When ScAl3C3(0001) (P63/mmc)/CsAu(110) (Pm-3m) is calculated with r2SCAN+rVV10 with HSE06 band edges, the valence band lineup (film measured from the substrate) is 0.98 eV and the conduction band lineup (film measured from the substrate) is 0.64 eV.